Computed values

formula; symmetry; method; remark; formation energy referenced to the F-43m phases of ZrCoBi and ZrCoSb [meV/atom]
Zr4Co4BiSb3; P-43m; DFT-r2SCAN; doubtful: it includes the strain energy of another functional's geometry; 2.622
Zr4Co4Bi3Sb; P-43m; DFT (LDA); doubtful: it includes the strain energy of another functional's geometry; 2.247
Zr2Co2BiSb; P-4m2, #115; DFT-r2SCAN; doubtful: it includes the strain energy of another functional's geometry; 3.385